With HSE06, we obtain for a (010) slab of Li2BrI (space group Cm) (4.3 Å film) a mean nearest-neighbour (NN) spacing of 2.484 Å, a film thickness measured between the outermost atomic centers of 3.179 Å and a shortest nearest-neighbor distance of 2.420 Å.
Calculations on a (100) slab of Ti2Se (space group C2/m) (20.6 Å film) with r2SCAN yield a mean nearest-neighbour (NN) spacing of 2.603 Å, a film thickness measured between the outermost atomic centers of 18.41 Å and a shortest nearest-neighbor distance of 2.541 Å.
Calculations on the (100) surface of Pb2HfRuO6 (space group I4/m) (11.3 Å film) with r2SCAN yield a mean nearest-neighbour (NN) spacing of 2.071 Å, a film thickness measured between the outermost atomic centers of 10.93 Å and a shortest nearest-neighbor distance of 1.781 Å.
With PBEsol, we obtain for a (100) slab of BaMn2C2 (space group I4/mmm) (8.9 Å film) a mean nearest-neighbour (NN) spacing of 2.143 Å, a film thickness measured between the outermost atomic centers of 7.655 Å and a shortest nearest-neighbor distance of 1.857 Å.
With HSE06+D3, we obtain for a sheet of β-As2Te3 (space group R-3m) (1 layer) a mean nearest-neighbour (NN) spacing of 2.828 Å, a height difference Δz between the highest and lowest atoms of 6.849 Å and a lattice parameter along the a axis of 3.998 Å.
With HSE06, we obtain for the (010) surface of MgCd2O3 (space group Cc) (15.6 Å film) a mean nearest-neighbour (NN) spacing of 2.016 Å, a film thickness measured between the outermost atomic centers of 14.06 Å and a shortest nearest-neighbor distance of 1.871 Å.
With r2SCAN, we obtain for a (101) slab of Ta5Nb4Ru (space group P4/mmm) (9.5 Å film) a mean nearest-neighbour (NN) spacing of 2.718 Å, a film thickness measured between the outermost atomic centers of 8.692 Å and a shortest nearest-neighbor distance of 2.490 Å.
Calculations on a (101) slab of Cu2ZnI4 (space group I-42m) (15.9 Å film) with HSE06 yield a mean nearest-neighbour (NN) spacing of 2.596 Å, a film thickness measured between the outermost atomic centers of 15.16 Å and a shortest nearest-neighbor distance of 2.535 Å.
With r2SCAN, we obtain for a (10-10) slab of AgIn (space group P6/mmm) (18.1 Å film) a mean nearest-neighbour (NN) spacing of 2.859 Å, a film thickness measured between the outermost atomic centers of 15.88 Å and a shortest nearest-neighbor distance of 2.825 Å.
Calculations on the (100) surface of YCo2Si2 (space group I4/mmm) (3.8 Å film) with r2SCAN yield a mean nearest-neighbour (NN) spacing of 2.338 Å, a film thickness measured between the outermost atomic centers of 2.420 Å and a shortest nearest-neighbor distance of 2.253 Å.
With r2SCAN, we obtain for a (11-20) slab of AgCu3 (space group R-3m) (5.3 Å film) a mean nearest-neighbour (NN) spacing of 2.476 Å, a film thickness measured between the outermost atomic centers of 4.505 Å and a shortest nearest-neighbor distance of 2.409 Å.
Calculations on a (101) slab of Pd2Cu (space group I4/mmm) (13.2 Å film) with r2SCAN yield a mean nearest-neighbour (NN) spacing of 2.589 Å, a film thickness measured between the outermost atomic centers of 12.22 Å and a shortest nearest-neighbor distance of 2.546 Å.
With PBEsol, we obtain for a (100) slab of In2Ga2S3Se3 (space group C2) (9.5 Å film) a mean nearest-neighbour (NN) spacing of 2.443 Å, a film thickness measured between the outermost atomic centers of 7.933 Å and a shortest nearest-neighbor distance of 2.313 Å.
With PBEsol, we obtain for the (11-20) surface of InSbO3 (space group R3m) (11.9 Å film) a mean nearest-neighbour (NN) spacing of 2.022 Å, a film thickness measured between the outermost atomic centers of 11.05 Å and a shortest nearest-neighbor distance of 1.946 Å.
With HSE06, we obtain for a (110) slab of NaAuC2 (space group P4/mmm) (13.1 Å film) a mean nearest-neighbour (NN) spacing of 1.794 Å, a film thickness measured between the outermost atomic centers of 10.85 Å and a shortest nearest-neighbor distance of 1.234 Å.
With HSE06, we obtain for a (110) slab of BaGaTaO5 (space group C2/c) (10.7 Å film) a mean nearest-neighbour (NN) spacing of 1.941 Å, a film thickness measured between the outermost atomic centers of 8.905 Å and a shortest nearest-neighbor distance of 1.811 Å.